Calculated properties

| Formula | Symmetry | experimental value | Functional | Result |
|---|---|---|---|---|
| hexagonal Si3 Ti2 Zr3 | P63/mcm | - | DFT-r2SCAN | density 5.37 g/cm³; E_compound − E_competing phases -4 meV per atom; atomisation energy per atom 5.95 eV atom⁻¹; DOS at EF 0.40 per eV per atom |
| orthorhombic Ag5 Mg1 | Cmmm | - | revTPSS | density 9.25 g/cm³; DOS at EF 0.28 per eV per atom |
| tetragonal In2 O4 Zn1 | P4122 | - | DFT-r2SCAN | density 6.75 g/cm³; E_compound − E_competing phases 60 meV per atom; atomisation energy per atom 4.25 eV atom⁻¹ |
| cubic As3 Ti4 | I-43d | - | r2SCAN+rVV10 | density 6.20 g/cm³; E_compound − E_competing phases 33 meV per atom; atomisation energy per atom 5.14 eV atom⁻¹; DOS at EF 0.82 per eV per atom |
| rhombohedral B1 N1 O1 Sr1 | R-3c | - | DFT-r2SCAN | density 4.16 g/cm³; E_compound − E_competing phases 20 meV per atom; atomisation energy per atom 6.06 eV atom⁻¹ |
| Li3Mg8Ag | C2/m | - | DFT-r2SCAN | density 2.23 g/cm³; E_compound − E_competing phases 6 meV per atom; atomisation energy per atom 1.86 eV atom⁻¹; DOS at EF 0.29 per eV per atom |
| triclinic Si4 Sm2 Tc3 | P-1 | - | DFT-r2SCAN | density 7.85 g/cm³; E_compound − E_competing phases 26 meV per atom; DOS at EF 0.35 per eV per atom |
| tetragonal ordered Cd0.5Zn0.5Te | P-4m2 | - | r2SCAN+rVV10 | density 5.76 g/cm³; E_compound − E_competing phases 12 meV per atom; atomisation energy per atom 2.52 eV atom⁻¹ |
| monoclinic K1 P1 Se5 Ti1 | C2/m | - | DFT-r2SCAN | density 3.68 g/cm³; E_compound − E_competing phases -16 meV per atom; atomisation energy per atom 3.60 eV atom⁻¹ |
| hexagonal Mo1 N2 Ti1 | P63/mmc | - | r2SCANh | density 7.39 g/cm³; E_compound − E_competing phases 226 meV per atom |
| monoclinic C2 O1 Ti6 | C2/m | - | DFT-r2SCAN | density 4.71 g/cm³; E_compound − E_competing phases 60 meV per atom; atomisation energy per atom 6.24 eV atom⁻¹; DOS at EF 0.77 per eV per atom |
| InAsO3 | Pnma | - | r2SCAN+rVV10 | density 6.38 g/cm³; E_compound − E_competing phases 24 meV per atom; atomisation energy per atom 4.43 eV atom⁻¹ |
| Zn4Se3S | R3m | - | DFT-r2SCAN | density 5.02 g/cm³; E_compound − E_competing phases 9 meV per atom; atomisation energy per atom 2.93 eV atom⁻¹ |
| tetragonal Po1 Si1 Zr1 | P4/nmm | - | rev-vdW-DF2 | density 7.60 g/cm³; E_compound − E_competing phases 1 meV per atom; DOS at EF 0.28 per eV per atom |
| Mg3UN4 | I4/mmm | - | DFT-r2SCAN | density 6.67 g/cm³; E_compound − E_competing phases -153 meV per atom; atomisation energy per atom 5.03 eV atom⁻¹ |
| rocksaline MgMoN2 | - | - | rev-vdW-DF2 | density 6.35 g/cm³; E_compound − E_competing phases -232 meV per atom |
| orthorhombic Ag1 Ca1 O4 P1 | Cmcm | - | DFT-r2SCAN | density 4.49 g/cm³; E_compound − E_competing phases 21 meV per atom; atomisation energy per atom 5.20 eV atom⁻¹ |
| monoclinic Nd2 O11 Te4 | C2/c | - | DFT-HSE06 | density 6.07 g/cm³; E_compound − E_competing phases -11 meV per atom |
| 1T-ZrTe2 | P-3m1 | density 6.38 g/cm³ | rev-vdW-DF2 | density 6.43 g/cm³; E_compound − E_competing phases -52 meV per atom; DOS at EF 0.33 per eV per atom |
| ZrNbGa | P63/mmc | - | DFT-r2SCAN | density 7.67 g/cm³; E_compound − E_competing phases 61 meV per atom; atomisation energy per atom 5.43 eV atom⁻¹; DOS at EF 0.42 per eV per atom |
| orthorhombic Ge2 Ni1 Y3 | Pnma | - | r2SCAN+rVV10 | density 5.90 g/cm³; E_compound − E_competing phases -19 meV per atom; atomisation energy per atom 5.24 eV atom⁻¹; DOS at EF 0.40 per eV per atom |
| hexagonal Hf1 P1 V1 | P-62m | - | DFT-r2SCAN | density 9.56 g/cm³; E_compound − E_competing phases 58 meV per atom; atomisation energy per atom 5.92 eV atom⁻¹; DOS at EF 0.307 per eV per atom |
| orthorhombic Ca1 Rh1 Sr2 | Cmcm | - | DFT (LDA) | density 4.19 g/cm³; E_compound − E_competing phases 22 meV per atom; DOS at EF 0.68 per eV per atom |
| cubic ordered Mg0.25Hg0.75Te | P-43m | - | DFT-r2SCAN | density 6.73 g/cm³; E_compound − E_competing phases 13 meV per atom; atomisation energy per atom 1.93 eV atom⁻¹ |